Compound  System  Method  Remark  Result
N dangling bond (backed by two Si) with added F near the interface of nitrided SiO2 on Si(001)  2.0 Å into the amorphous SiO2 from interface 2  HSE06 hybrid DFT  one site in one model  M_tot (spin) for charge state 0 0.00 μ_B; closest-neighbor bond length of the F atom, to N, charge state 0 1.402 Å; IAO charge of the F atom, charge state 0 -0.22 e
substitutional C on the S sublattice next to an adjacent V_S in the same S sublayer of unsupported monolayer 2H-MoS2  -  HSE06 hybrid DFT  such sites, shapes and spins missed their lab check  net magnetic moment from spin at q = -1 1 μ_B; separation between the C atom and its closest neighbour, Mo, for q = -1 1.98 Å; QB(C) at q = -1 -0.93 e; net magnetic moment from spin at q = -2 0.0 μ_B; separation between the C atom and its closest neighbour, Mo, for q = -2 1.92 Å; QB(C) at q = -2 -0.99 e
C vacancy near the interface of SiO2 on 4H-SiC(11-20)  0.8 Å into the 4H-SiC from interface 2, at a site bonded to 1 O + 3 Si  HSE06 hybrid DFT  one site in one model  M_tot (spin) for charge state -1 1 μ_B; closest O···Si approach across the vacancy at charge state -1 1.73 Å; largest atomic Hirshfeld spin population, on Si, charge state -1 0.17 μ_B
an N vacancy near the interface of pseudomorphic Al0.25Ga0.75N on GaN(0001)  6.2 Å into the GaN from interface 2, the N face, (000-1), of GaN against Al0.25Ga0.75N, at a site bonded to 4 Ga  HSE06 hybrid DFT  one site in one model  M_tot (spin) for charge state +1 0.00 μ_B; R_min(Ga-Ga) across the vacancy (charge +1) 3.21 Å